Computed values

hybrid DFT (HSE06) gives orthorhombic KNbO3 (under 2.5 GPa) a calculated smallest direct gap of 4.404 eV.
HLE16 predicts that NiWO4 (nickel tungsten oxide) [No. 13] (ferromagnetic alignment) has a calculated band gap of 0.6 eV. When NiWO4 (wolframite, P2/c) is measured, the band gap is 2.97 eV.
DFT (PBEsol) gives Pt2Pd3Si4 (platinum palladium silicide) [No. 156] a volume of 16 Å³/atom.
DFT (r2SCAN) predicts that SrBa3Au4 [P3m1] has a density of states within about 0.2 eV of the Fermi level of 0.583 states/eV per atom, a shear modulus (Hill average) of 7.42 GPa, a Young's modulus (Hill average) of 19.95 GPa, an elastic constant C11 of 53.15 GPa, an elastic constant C12 of 33.56 GPa and an elastic constant C13 of 8.19 GPa.